| Formula | Symmetry | Case | Functional | Remark | Result |
|---|---|---|---|---|---|
| Sc4HfN4 | R-3m | - | LDA | - | crystallographic density Dx 6.20 g cm⁻³; decomposition energy ΔEd (compound minus competing phases) 22 meV per atom; D(EF) 0.33 per eV per atom |
| Nb18ZnSi6C5 | C2/m | no spin | r2SCAN | - | formation energy from the elements -0.6 eV/atom |
| AsIn2NaSe2 | #119 | - | r2SCAN+rVV10 | - | crystallographic density Dx 4.55 g cm⁻³; decomposition energy ΔEd (compound minus competing phases) 49 meV per atom; cohesive energy (E_coh) 3.23 eV/atom |
| lanthanum oxide (La2O) | #123 | (001) face | r2SCAN+rVV10 | - | specific surface energy 0.9 J m⁻² |
| La-Pd-Au compound La2Pd3Au4 | #69 | - | r2SCAN | - | formation energy from the elements -0.8 eV/atom |
| InSbSe | #62 | - | r2SCAN+rVV10 | - | B0 23 GPa |
| holmium manganese oxide (HoMnO4) | #141 | (100) face | HSE06, as a correction to r2SCAN+rVV10 | 4f levels left out | IP (HSE06) 7.92 eV; HSE06 electron affinity 4.82 eV |
| Ba-Ca-Au compound Ba12CaAu7 | #148 | - | r2SCAN | - | crystallographic density Dx 5.45 g cm⁻³; decomposition energy ΔEd (compound minus competing phases) 29 meV per atom; cohesive energy (E_coh) 3.09 eV/atom; D(EF) 0.78 per eV per atom |